At the SevenNet-0+D3(BJ) (machine-learned potential) level, ScGaAlInO6 [R3] (+1.5% uniaxial strain along [0001]) shows an energy relative to the unstrained cell of 1.558 meV/atom and a uniaxial stress, positive in tension of 3.082 GPa.
At the DFT (PBE) level, Nb₄BPS₂ [P3̄m1] shows a volume of 15 Å³/atom.
At the MACE-MPA-0 (machine-learned potential) level, Hg₆YLu [R3̄m] shows a volume of 23 Å³/atom.
According to PET-OMat-S (machine-learned potential), Re₂Mg₂O₇ [Fd3̄m] has a lowest optical phonon at the zone centre (negative if imaginary) of -242.0 cm⁻¹.
At the optB88-vdW level, Ni2P2S3Se3 [R3] shows a formation energy of -0.2 eV/atom.
At the r2SCAN meta-GGA level, PbSi₅Ge₆ [Cm] (remark: doubtful: the gap is so narrow that the bands may be inverted) shows a mean electron effective mass of 0.22 m_e.
According to PBE+D3(BJ), GaBNSb [P-6m2] (at 1 GPa) (remark: doubtful) has a density of states within about 0.2 eV of the Fermi level of 0.065 states/eV per atom.
At the PET-OMat-S+D3(BJ) (machine-learned potential) level, YI3 [P-31m] shows a formation energy of -1.8 eV/atom. In experiments on YI3 (R-3), the formation enthalpy is -580 kJ/mol (298 K).
According to PBEsol+D3(BJ), hcp gold [P6₃/mmc] has a density of states within about 0.2 eV of the Fermi level of 0.294 states/eV per atom and a mean Fermi velocity of 12.97 10⁵ m/s.
According to DFT (PBEsol), ZrHfSiGe [Pm] (on the lattice of HfTiSiGe) has a calculated band gap of 0.0 eV.
At the PET-OMat-S (machine-learned potential) level, Ni₄ZrSrP₄ [C2/m] (-0.5% biaxial strain in the (100) plane) shows an energy relative to the unstrained cell of 0.490 meV/atom and a mean in-plane stress, positive in tension of -1.077 GPa.
According to DFT (PBEsol), MnCr2Co [P3m1] has a formation energy of 0.2 eV/atom.